PBEsol ΔSCF on r2SCAN+rVV10 geometries gives a Ru atom (in C14H17Ru; bonded to 8 C, and to 2 Al and Ru of the surface) of reacted Ru(EtCp)2 (split into C14H17Ru (on Al and Ru) and H (on Ru)) on bare RuAl(110) (coverage 1.00 per nm²) (remark: its lab check passed, but had no case like this; other products may be lower; less sure for a transition metal in a compound) a Ru 3d5/2 BE shift from the substrate signal of 1.28 eV.